Mg7ZnGa16Si8As32 (I-42m, tetragonal)
functional: r2SCANh
cell volume per atom: 22.8 Å³/atom

ordered GaAs0.875P0.125 (F-43m, cubic)
functional: HSE06
magnetization M: 0.00 μB per atom

Nb2Te (P4/nmm, tetragonal)
functional: r2SCAN
B0: 55 GPa

ZrCoSi(112) (Pnma, orthorhombic)
functional: r2SCAN
E_surf: 2.20 J m⁻²

La2InSb(111) (Cmcm, orthorhombic)
functional: r2SCAN
E_surf: 0.67 J m⁻²

Sr5CuNb36O96 (P1, triclinic)
functional: HSE06
calculated band gap Eg: 2.60 eV

BiGaSe3(010) (Ama2, orthorhombic)
functional: r2SCAN+rVV10
electron affinity Eea calculated with a semilocal XC functional: 4.56 eV
ionisation energy I at the semilocal level: 6.06 eV

Mg7In2(11-3) (C2/m, monoclinic), slab: large
functional: the study of adsorption in BEEF-vdW (on RPBE's structures)
BEEF-vdW ensemble spread of the Cl* binding energy: 0.28 eV
σ(E_ads) of OH from the BEEF-vdW ensemble: 0.38 eV
σ_BEEF-vdW(ΔE_ads(Cl) − ΔE_ads(OH)): 0.14 eV

chalcopyrite CdGeP2(110) (I-42d, tetragonal)
functional: the study of adsorption in HSE06+D4 (starting from r2SCAN's structures)
E_ads(O) from HSE06+D4: 0.51 eV
E_ads(S) from HSE06+D4: -0.29 eV
HSE06+D4 adsorption energy difference (O minus S): 0.802 eV

NaBeAs (P4/nmm, tetragonal), elements: metals
functional: r2SCAN
remark: another defect is cheaper
energy cost of the most favourable interchange of two atoms of different species: 3.03 eV

Sr3Ga2O6 (P21, monoclinic)
functional: r2SCAN+rVV10, averaged at 300 K
⟨mh*⟩: 15.79 m₀

Ti5Fe4Cu (P4/mmm, tetragonal)
functional: r2SCAN
remark: the magnetic order is undecided
magnetization M: 0.04 μB per atom

Mg6Sn2Ge(0001) (P-3m1, trigonal)
functional: r2SCAN
r2SCAN molecular adsorption energy of H2O: -0.81 eV

Zr8N5 (P-4m2), (100) surface
functional: r2SCAN
E_surf: 1.66 J m⁻²

AgMgGaTe3(51-2) (Cm, monoclinic)
functional: r2SCAN
E_surf: 0.30 J m⁻²

ordered Mg0.2Zn0.8S (P3m1, trigonal)
functional: r2SCAN, averaged at 300 K, over all directions
⟨mh*⟩: 1.40 m₀

rhombohedral BiFeO3 (R3c)
functional: r2SCAN+U+rVV10
density: 8.42 g/cm^3
energy above the lowest-energy combination of other phases: -6 meV per atom
experimental value: density = 8.33 g/cm³ (rhombohedral R3c, powder, X-ray density, XRD Rietveld)

CaIrIn2 (Cmcm), (001) surface
functional: r2SCAN
E_surf: 1.04 J m⁻²

Ti2WRh9 (R3m), dilute Mn solute
functional: r2SCAN
E_sol(Mn): -0.72 eV
enthalpy of solution of Mn at saturation: 0.22 eV
V(cell with one Mn solute) − V(pristine cell): -0.4 Å^3

NaAgGeO3(010) (P212121, orthorhombic)
functional: r2SCAN
E_surf: 0.68 J m⁻²

Pd4Te3I4 (P-1, triclinic)
functional: HSE06+D3
ΔHf: -0.34 eV per atom

NaNbS6 (Cc, monoclinic)
functional: r2SCAN
cell volume per atom: 21.6 Å³/atom

Zr3SnO8 (P-43m, cubic)
functional: r2SCAN
elongation of the equilibrium crystal shape: 1
degree of flatness of the equilibrium particle shape: 1
percentage area of the main crystallographic form in the equilibrium habit: 57 %
Wulff-shape surface energy Σγ_hkl A_hkl/ΣA_hkl: 1.35 J m⁻²
formation energy of a 5-nanometer particle: -3.105 eV per atom
sphericity Ψ of the equilibrium particle shape: 0.944

Ti3Ru4Si(11-26) (R-3m, rhombohedral)
functional: r2SCAN
E_surf: 3.06 J m⁻²

FeCo3B4 (Pm, monoclinic), dilute limit of Al doping
functional: r2SCAN
E_sol(Al): -0.10 eV
enthalpy of solution of Al at saturation: 0.41 eV
V(cell with one Al solute) − V(pristine cell): 2.0 Å^3

MgCd2Se3 (Imm2)
functional: r2SCAN+rVV10
density: 4.88 g/cm^3
energy above the lowest-energy combination of other phases: 8 meV per atom
crystal binding energy relative to isolated atoms: 3.06 eV per atom

BiScSe3 (Pnma)
functional: r2SCAN+rVV10
cell volume per atom: 26.5 Å³/atom

GeAsTe3 (P21/m, monoclinic)
functional: HSE06+D3
calculated band gap Eg: 0.00 eV

SrLaO2(O2) (Amm2), (013) surface
functional: r2SCAN+rVV10
remark: may be polar
E_surf: 0.67 J m⁻²

Al2TeSe2 (I41md, tetragonal)
functional: r2SCAN+rVV10
cell volume per atom: 28.2 Å³/atom

ordered Ta0.375Nb0.625 (P4/mmm, tetragonal)
functional: PBEsol
Wulff-shape surface energy Σγ_hkl A_hkl/ΣA_hkl: 2.488 J m⁻²
degree of flatness of the equilibrium particle shape: 1
elongation of the equilibrium crystal shape: 1.01
sphericity Ψ of the equilibrium particle shape: 0.95
formation energy of a 5-nanometer particle: 0.346 eV per atom

HfPtZn (Pnma, orthorhombic)
functional: r2SCAN
ΔHf: -0.84 eV per atom